DFT results

According to ωB97X-D3(BJ), gaseous MgCl(NEtMe)⁺ (doublet, cation of: chloro(ethylmethylamido)magnesium) has a zero point energy (ZPE) of 2.999 eV.

According to r2SCAN, a Ga atom (bonded to 4 O; 3.75 Å from the defect) at an O vacancy holding two H (charge 0; as two H on metals; the missing O was bonded to 3 In; nearest metals In at 1.9 Å, In at 2.1 Å, In at 2.3 Å, In at 3.1 Å and Ga at 3.4 Å) in amorphous 2:1:1 indium-gallium-zinc oxide (remark: not checked against measurements; a learned potential made the glass; with the core hole its sign may differ) has an initial-state Ga 1s core-level binding energy shift relative to the Ga average in the defect-free film of -0.10 eV and an initial-state chemical shift of the Ga 1s XPS binding energy from the same atom's defect-free value of 0.02 eV.

According to HISS, F_i in a-In-Ga-O (In:Ga = 1:2) (site where it relaxes to a fluoride ion in the -1 charge state, d(F–Ga) = 1.98 Å, d(F–In) = 2.17, 2.29 Å, E_F = E_C, μ_F = ½E(F2)) (remark: a learned potential made the glass; not checked against measurements; one site in one model; includes a lasting rearrangement of the glass) has an energy of formation for charge state -1 of -3.59 eV.

According to r2SCAN, P on In's site next to interstitial H in zinc-blende InP (F-43m) (charge +1, C3v symmetry, local vibrational mode: the 2nd highest of 9 found about its light atoms, a bend or wag of H across its bond to P, 2-fold degenerate) (remark: further local modes may be missing) has a mode kinetic energy fraction on the defect H of 0.98.

According to PBEsol on HSE06 geometries, the Zn–Zn complex (Zn(Sn)–Zn(Sn)) in tetragonal rutile tin(IV) oxide (charge -3, spin 1/2, about Cs symmetry, nucleus: O with 1 Sn at 2.10 Å and 2 Zn at 2.15 to 2.21 Å, with the most spin) (remark: a mean over unlike nuclei or directions; another electronic state than HSE06's) has an isotropic hyperfine parameter a for ¹⁷O of -23.1 MHz, a ¹⁷O dipolar hyperfine coupling T (A∥ = a_iso + 2T) of -32.2 MHz, a C_Q(¹⁷O) of 0.61 MHz and an atomic spin population (Voronoi partitioning) of 0.619 electrons.

At the PBEsol ΔSCF on r2SCAN+rVV10 geometries level, an F atom (bonded to 2 W of the surface) of reacted ClF3 (split into Cl (on W) and 3 × F (on W)) on W(110) (clean surface) (at a coverage of 0.88/nm²) (remark: not checked against measurements; other products may be lower) shows a ΔE_B(F 1s) + Φ(adsorbate-free surface), relative to the average over 3 F bonded to Cl in gaseous ClF3 of -3.67 eV.

According to r2SCAN+rVV10, a single Co adatom on Cu(1 ML, pseudomorphic)/Ir(111) (remark: this method missed its lab check on metal adatoms; the added element's arrangement is assumed) has a ΔE_ads from the free atom (negative = exothermic) of -3.439 eV.

According to r2SCAN-D4//ωB97X-D3(BJ), the gas-phase dissociative electron attachment e⁻ + SbMe2(tBu) → SbMe(tBu) + CH3⁻ (remark: not checked against measurements) has a thermochemical threshold at 0 K of 2.43 eV.

According to rev-vdW-DF2, the reaction Rh(hfac)(CO)2* → Rh(CF3C(O)CC(CF3)O)(CO)2* + H* on Rh(111) precovered with 0.6 hfac per nm² (1.57 nm² cell, hfac: hexafluoroacetylacetonate) (remark: this method missed its lab check on clean surfaces' barriers) has an activation energy from the adsorbed reactant of 1.31 eV, a transition-state energy relative to the gas-phase reactant of -1.93 eV and a coverage-induced shift of the transition-state energy from its clean-surface value, both relative to the gas phase of 0.09 eV.

According to HISS, an O vacancy with added Se near the interface of amorphous SiO2 on amorphous InGaZnO4 (0.8 Å into the amorphous InGaZnO4 from interface 1) (remark: one site in one model; shallow levels aren't counted; includes a wider rearrangement of the stack; a more oxidized form may be more stable) has a stable charge state at the VBM of amorphous InGaZnO4 of 4 e and a stable charge state with the Fermi level at the conduction band minimum of a-InGaZnO4 of 0.00 e.

At the PBE0-D3(BJ)//ωB97X-D3(BJ) level, the reactant complex of the gas-phase protolysis TiCpCl3 + N2H4 → Ti(NH2NH)Cl3 + CpH (singlet spin state) (remark: not checked against measurements) shows an enthalpy relative to the separated reactants at 298 K of -50.5 kJ mol⁻¹.

According to harmonic transition-state theory on RPBE//rev-vdW-DF2, the reaction SiH3N(CH3)2* → N(CH3)2* + SiH3* on Si-terminated MnP-type RhSi(011) (axes b < a < c) precovered with 3.8 N(CH3)2 per nm² (in-plane cell area 1.58 nm²) (remark: an adsorbed state may be short-lived; it may split as it lands; the layer rearranges into a higher form than its reference, and a lower one may exist; only an estimate, as no saddle converged; may be too fast, as any rise to the separated fragments isn't counted; the reactant is unbound in this method, so this means little) has a log10 of the forward rate constant in s⁻¹ at 200 °C of -3.8, a log10 of the forward rate constant in s⁻¹ at 300 °C of -1.3 and a log10 of the forward rate constant in s⁻¹ at 400 °C of 0.5.